transition-state theory on HSE06-D3(BJ)//r²SCAN+rVV10 predicts that the reaction O-[C6H15Si]* + Hf(NMe2)4 → O-Hf(NMe2)3* + [C6H15Si]NMe2 (Hf(NMe2)4 = tetrakis(dimethylamido)hafnium) at a full inhibitor layer of butyl(dimethylamino)dimethylsilane (bound by SiMe2(nBu)(NMe2) + H* → SiC6H15* + C2H7N; 2.1 per nm²) on amorphous SiO<sub>2</sub> with 4.1×10¹⁴ OH/cm² (cell footprint 1.45 nm², gas pressure set to 10 Pa) (remark: not checked against measurements; from a constrained structure, not a true saddle; one patch of a glass that a learned potential made; the separated products may be too high; the slab has a lower form; the true top may be higher; with estimated vibrations) has a log₁₀ of the net reaction rate per surface site (s⁻¹) at 150 °C, side reactions ignored of -19.9, a log₁₀ of the net reaction rate per surface site (s⁻¹) at 250 °C, side reactions ignored of -17.1 and a log₁₀ of the net reaction rate per surface site (s⁻¹) at 350 °C, side reactions ignored of -15.2.